Calculated properties

Within r2SCAN + T-matrix and Boltzmann transport, the Ir_C defect in 4H-SiC (4H polytype, C k site, charge state -1, Ir relaxed off-site, free-carrier scattering neglected, defect concentration 1×10²⁰ cm⁻³, directionally averaged) (remark: this method missed its lab check on dopants that give free carriers; the defect's scattering is probably a little low) is found to have a k_L (T = 200 K) of 151 W/(m K), a k_L (T = 400 K) of 92.4 W/(m K) and a k_L (T = 600 K) of 70.1 W/(m K).